DFT results

r2SCAN gives tetragonal ScMoO4Cl (space group P4/nmm, no. 129) a conduction-band effective mass parallel to the ab plane of 0.79 m_e and an electron effective mass along [001] of 8.5 m_e.
r2SCAN gives orthorhombic CaPdZn2 (space group Cmcm, no. 63) an average atomic basin volume of calcium from Bader analysis of 13.7 Å^3, an average atomic basin volume of palladium from Bader analysis of 23.5 Å^3 and an average atomic basin volume of zinc from Bader analysis of 18.9 Å^3.
r2SCAN predicts that tetragonal Ti4FePt5 (space group P4/mmm, no. 123) has a formation energy from the elements of -0.82 eV per atom.
r2SCAN predicts that tetragonal V3Cr4Mn (space group P4/mmm, no. 123) has a shortest V–Cr bond length of 2.54 Å and a shortest Cr–Mn bond length of 2.57 Å.